{"compound": "InGaAlSb₃", "space_group": "No. 6", "method": "DFT-r2SCAN", "remark": "doubtful: it includes the strain energy of another functional's geometry", "energy relative to the I4mm order [meV/atom]": -1.246}
{"compound": "Nb₃VCr₂Co₂", "space_group": "No. 65", "method": "HSE12s", "remark": "doubtful: it includes the strain energy of another functional's geometry", "energy relative to the I4mm order [meV/atom]": -26.98}
{"compound": "KRb₃Li₄Te₄", "space_group": "No. 25", "method": "HISS", "remark": "doubtful: it includes the strain energy of another functional's geometry", "energy relative to the I4mm order [meV/atom]": -0.266}
{"compound": "CsRbMgI₄", "space_group": "No. 65", "method": "DFT-HSE06", "energy relative to the I4mm order [meV/atom]": 0.099}